Simulation summary

Task: estimate the r²SCAN result for ScSi (scandium silicide) (No. 62).
Answer: plasma energy 3.7 eV, root mean square Fermi speed 0.46 ×10⁶ m/s, states of both spins at Fermi level 0.45 per eV per atom, electron phonon coupling lambda 0.22, transport electron phonon coupling 0.24 and phonon energy below which half of the transport coupling lies 27 meV

Q: What does r²SCAN give for Ni₄P₂Tm (#136)?
A: The plasma energy (a) is 2.4 eV and the plasma energy (c) is 3.1 eV.

Q: What does r²SCAN give for the Sr-Sn compound SrSn (No. 63)?
A: The plasma energy (a) is 2.6 eV, the plasma energy (b) is 1.7 eV and the plasma energy (c) is 3.1 eV.

Q: What does r²SCAN give for the La-Zr-Pd compound La$_{2}$ZrPd$_{9}$ (No. 123)?
A: The plasma energy is 3.9 eV, the root mean square Fermi speed is 0.65 ×10⁶ m/s, the states of both spins at Fermi level is 0.24 per eV per atom, the electron phonon coupling lambda is 0.13, the transport electron phonon coupling is 0.14 and the phonon energy below which half of the transport coupling lies is 14 meV.

Task: estimate the r²SCAN result for AlB2-type VB2 (P6/mmm).
Answer: plasma energy (a) 5.8 eV and plasma energy (c) 6.8 eV

Task: estimate the r²SCAN result for Zr$_{10}$Ga$_{6}$C (zirconium gallium carbide) (No. 162).
Answer: plasma energy 2.3 eV, root mean square Fermi speed 0.23 ×10⁶ m/s, coupling weighted logarithmic mean phonon energy 13 meV, coupling weighted root mean square phonon energy 18 meV, lambda times mean square phonon energy 220 meV² and phonon energy below which half of lambda lies 14 meV

Task: estimate the r²SCAN result for YNiC$_{2}$ (yttrium nickel carbide) (No. 38).
Answer: plasma energy (a) 4.6 eV, plasma energy (b) 2.5 eV and plasma energy (c) 1.9 eV

Task: estimate the r²SCAN result for Y$_{4}$AsP$_{2}$S (No. 10).
Answer: plasma energy 4.0 eV, root mean square Fermi speed 0.82 ×10⁶ m/s, coupling weighted logarithmic mean phonon energy 22 meV, coupling weighted root mean square phonon energy 26 meV, lambda times mean square phonon energy 120 meV² and phonon energy below which half of lambda lies 23 meV

Q: What does r²SCAN give for As₂HoNi₄ (#136)?
A: The plasma energy is 2.9 eV, the root mean square Fermi speed is 0.27 ×10⁶ m/s, the states of both spins at Fermi level is 0.61 per eV per atom, the electron phonon coupling lambda is 0.25, the transport electron phonon coupling is 0.27 and the phonon energy below which half of the transport coupling lies is 18 meV.

Q: What does PBEsol+SOC give for the Hf-Pt-Al compound Hf$_{6}$PtAl$_{2}$ (No. 189)?
A: The plasma energy (a) is 1.9 eV and the plasma energy (c) is 5.8 eV.

Q: What does PBEsol+SOC give for MoSi2-type TaNi$_{2}$?
A: The plasma energy is 4.2 eV, the root mean square Fermi speed is 0.44 ×10⁶ m/s, the states of both spins at Fermi level is 0.44 per eV per atom, the electron phonon coupling lambda is 0.31, the transport electron phonon coupling is 0.29 and the phonon energy below which half of the transport coupling lies is 18 meV.

Task: estimate the r²SCAN result for the Mg-Ga compound MgGa (No. 88).
Answer: plasma energy 5.0 eV, root mean square Fermi speed 0.79 ×10⁶ m/s, coupling weighted logarithmic mean phonon energy 12 meV, coupling weighted root mean square phonon energy 17 meV, lambda times mean square phonon energy 150 meV² and phonon energy below which half of lambda lies 12 meV

Q: What does r²SCAN give for the Zr-In-Al compound Zr$_{12}$InAl$_{3}$ (No. 123)?
A: The plasma energy is 3.4 eV, the root mean square Fermi speed is 0.38 ×10⁶ m/s, the states of both spins at Fermi level is 0.68 per eV per atom, the electron phonon coupling lambda is 0.45, the transport electron phonon coupling is 0.45 and the phonon energy below which half of the transport coupling lies is 16 meV.

Q: What does PBEsol+SOC give for MgPt$_{5}$As (magnesium platinum arsenide) (No. 123)?
A: The plasma energy (a) is 3.8 eV and the plasma energy (c) is 3.6 eV.

Task: estimate the r²SCAN result for the Ti-Mn-Pt compound Ti$_{2}$MnPt (No. 123).
Answer: plasma energy (a) 5.2 eV and plasma energy (c) 3.6 eV

Task: estimate the PBEsol+SOC result for Zr$_{6}$PtSb$_{2}$ (zirconium platinum antimonide) (No. 189).
Answer: plasma energy 3.2 eV, root mean square Fermi speed 0.34 ×10⁶ m/s, states of both spins at Fermi level 0.70 per eV per atom, electron phonon coupling lambda 0.37, transport electron phonon coupling 0.40 and phonon energy below which half of the transport coupling lies 16 meV

Task: estimate the r²SCAN result for Co$_{3}$Al$_{3}$Si$_{4}$ (cobalt aluminum silicide) (No. 229).
Answer: plasma energy 3.4 eV, root mean square Fermi speed 0.49 ×10⁶ m/s, states of both spins at Fermi level 0.24 per eV per atom, electron phonon coupling lambda 0.31, transport electron phonon coupling 0.33 and phonon energy below which half of the transport coupling lies 25 meV

Task: estimate the r²SCAN result for Sc$_{3}$CuO (scandium copper oxide) (No. 63).
Answer: plasma energy 2.4 eV, root mean square Fermi speed 0.19 ×10⁶ m/s, coupling weighted logarithmic mean phonon energy 20 meV, coupling weighted root mean square phonon energy 24 meV, lambda times mean square phonon energy 300 meV² and phonon energy below which half of lambda lies 21 meV

Task: estimate the r²SCAN result for La$_{3}$TiSb$_{5}$ (lanthanum titanium antimonide) (No. 193).
Answer: plasma energy 3.1 eV, root mean square Fermi speed 0.53 ×10⁶ m/s, states of both spins at Fermi level 0.36 per eV per atom, electron phonon coupling lambda 0.36, transport electron phonon coupling 0.47 and phonon energy below which half of the transport coupling lies 12 meV

Task: estimate the PBEsol+SOC result for PtIn2 (Fm-3m).
Answer: plasma energy 7.5 eV, root mean square Fermi speed 1.09 ×10⁶ m/s, coupling weighted logarithmic mean phonon energy 10 meV, coupling weighted root mean square phonon energy 13 meV, lambda times mean square phonon energy 53 meV² and phonon energy below which half of lambda lies 12 meV

Task: estimate the r²SCAN result for YCo$_{2}$B$_{2}$ (yttrium cobalt boride) (No. 139).
Answer: plasma energy 4.3 eV, root mean square Fermi speed 0.54 ×10⁶ m/s, coupling weighted logarithmic mean phonon energy 33 meV, coupling weighted root mean square phonon energy 43 meV, lambda times mean square phonon energy 420 meV² and phonon energy below which half of lambda lies 31 meV

Task: estimate the r²SCAN result for α-ThSi2-type LaSi2 (I41/amd).
Answer: plasma energy (a) 5.1 eV and plasma energy (c) 4.7 eV

Task: estimate the r²SCAN result for ZrRhGe (Pnma).
Answer: plasma energy (a) 2.6 eV, plasma energy (b) 3.2 eV and plasma energy (c) 3.4 eV

Q: What does r²SCAN give for SrCoSi (strontium cobalt silicide) (No. 129)?
A: The plasma energy is 3.3 eV, the root mean square Fermi speed is 0.46 ×10⁶ m/s, the coupling weighted logarithmic mean phonon energy is 20 meV, the coupling weighted root mean square phonon energy is 26 meV, the lambda times mean square phonon energy is 120 meV² and the phonon energy below which half of lambda lies is 19 meV.

Task: estimate the r²SCAN result for Ca$_{4}$In$_{2}$N (calcium indium nitride) (No. 141).
Answer: plasma energy 2.6 eV, root mean square Fermi speed 0.45 ×10⁶ m/s, coupling weighted logarithmic mean phonon energy 13 meV, coupling weighted root mean square phonon energy 18 meV, lambda times mean square phonon energy 72 meV² and phonon energy below which half of lambda lies 11 meV

Q: What does PBEsol+SOC give for SrPtSb (strontium platinum antimonide) (No. 187)?
A: The plasma energy is 4.7 eV, the root mean square Fermi speed is 0.67 ×10⁶ m/s, the coupling weighted logarithmic mean phonon energy is 7.9 meV, the coupling weighted root mean square phonon energy is 10 meV, the lambda times mean square phonon energy is 54 meV² and the phonon energy below which half of lambda lies is 7.0 meV.

Q: What does r²SCAN give for Heusler YPd$_{2}$In?
A: The plasma energy is 5.9 eV, the root mean square Fermi speed is 0.73 ×10⁶ m/s, the states of both spins at Fermi level is 0.48 per eV per atom, the electron phonon coupling lambda is 0.62, the transport electron phonon coupling is 0.69 and the phonon energy below which half of the transport coupling lies is 6.3 meV.

Task: estimate the PBEsol+SOC result for the Sc-Mg-Ir-In compound Sc$_{2}$MgIr$_{4}$In (No. 123).
Answer: plasma energy (a) 4.6 eV and plasma energy (c) 4.4 eV

Task: estimate the r²SCAN result for the Sr-Ag-In compound Sr$_{3}$Ag$_{2}$In$_{4}$ (No. 12).
Answer: plasma energy 3.3 eV, root mean square Fermi speed 0.52 ×10⁶ m/s, states of both spins at Fermi level 0.44 per eV per atom, electron phonon coupling lambda 0.34, transport electron phonon coupling 0.35 and phonon energy below which half of the transport coupling lies 9.4 meV

Task: estimate the PBEsol+SOC result for half-Heusler LiInSn (No. 216).
Answer: plasma energy 2.0 eV, root mean square Fermi speed 0.76 ×10⁶ m/s, coupling weighted logarithmic mean phonon energy 9.1 meV, coupling weighted root mean square phonon energy 16 meV, lambda times mean square phonon energy 19 meV² and phonon energy below which half of lambda lies 11 meV

Task: estimate the PBEsol+SOC result for Ta$_{5}$As$_{4}$ (tantalum arsenide) (No. 87).
Answer: plasma energy 2.5 eV, root mean square Fermi speed 0.35 ×10⁶ m/s, states of both spins at Fermi level 0.35 per eV per atom, electron phonon coupling lambda 0.31, transport electron phonon coupling 0.30 and phonon energy below which half of the transport coupling lies 17 meV

Q: What does r²SCAN give for orthorhombic Y$_{3}$Ge$_{5}$?
A: The plasma energy is 2.6 eV, the root mean square Fermi speed is 0.38 ×10⁶ m/s, the coupling weighted logarithmic mean phonon energy is 11 meV, the coupling weighted root mean square phonon energy is 14 meV, the lambda times mean square phonon energy is 170 meV² and the phonon energy below which half of lambda lies is 10 meV.